DFT results

1. zinc-blende GaAs [F-43m], As on Ga's site next to a vacancy of Ga, charge -2, spin 1/2, about Cs symmetry, nucleus: As with 3 Ga at 2.43 to 2.44 Å, 7.84 Å from the atom with the most spin: PBEsol on HSE06 geometries (remark: the isotropic part lacks core polarization; in a test radical the isotropic part was over 25% off the all-electron value) isotropic hyperfine coupling to arsenic-75 94.5 MHz, axial component T of the As-75 hyperfine tensor (A∥ = a_iso + 2T) 5.96 MHz